First-principles data

| formula | space group | system | functional | remark | result |
|---|---|---|---|---|---|
| barium calcium tungsten oxide | C2/m | holes | HSE06+SOC | - | max. power factor/τ (T = 300 K) 34 ×10¹⁰ W/(m K² s); max. power factor/τ (T = 600 K) 49 ×10¹⁰ W/(m K² s); max. power factor/τ (T = 900 K) 53 ×10¹⁰ W/(m K² s) |
| rock-salt BaO | Fm-3m | - | r2SCAN meta-GGA | - | electron polaron coupling constant α 2.92; stabilisation energy of the electron polaron 152 meV; polaron effective mass m*p (electron) 0.99 mₑ; Fröhlich coupling constant α for holes 4.78; E_bind of the hole polaron 257 meV; average energy of the polar longitudinal-optic modes 50 meV |
| ZnMnSnF₆ | P-31c | - | r2SCAN+U and HSE06 | - | ωLO,max 451 cm⁻¹ |
| rubidium polyphosphate | P2₁/c | holes | r2SCAN+SOC | The holes are so heavy that they may hop rather than move in bands, which the calculation assumes | Seebeck coefficient at 900 K and a carrier concentration of 1e+18 cm⁻³ 846 uV/K; Seebeck coefficient at 900 K and a carrier concentration of 1e+19 cm⁻³ 648 uV/K; Seebeck coefficient at 900 K and a carrier concentration of 1e+20 cm⁻³ 449 uV/K; Seebeck coefficient at 900 K and a carrier concentration of 1e+21 cm⁻³ 250 uV/K |
| delafossite AgScO2 | R-3m | - | r2SCAN meta-GGA | - | ion-clamped dielectric constant 5.38; vibrational part of the static dielectric constant 6.85; RI 2.32; linear birefringence 0.092; below-gap reflectance 0.158; electronic polarisability 7.81 Å³ per formula unit |
| Sr₂ZnGe₂OS₆ | P-42₁m | - | r2SCAN meta-GGA | signs depend on the cell's orientation | piezoelectric stress constant (e14) -0.17 C m⁻²; piezoelectric stress constant (e36) -0.11 C m⁻² |
| Sr2TiO3F2 | P4/nmm | at 300 K | r2SCAN meta-GGA | - | a-axis κph within one 100 nm crystallite 3.7 W/(m·K); lattice thermal conductivity κL of an individual 100 nm crystallite along the b axis 3.7 W/(m·K); lattice thermal conductivity κL of an individual 100 nm crystallite along the c axis 1.1 W/(m·K) |
| tetrapotassium cadmium hexachloride | R-3c | - | r2SCAN+rVV10 | - | vibrational free energy at 50 K 23 meV atom⁻¹; vibrational free energy at 100 K 17 meV atom⁻¹; vibrational free energy at 200 K -7 meV atom⁻¹; vibrational free energy at 298 K -43 meV atom⁻¹; vibrational free energy at 600 K -198 meV atom⁻¹; vibrational free energy at 1000 K -463 meV atom⁻¹ |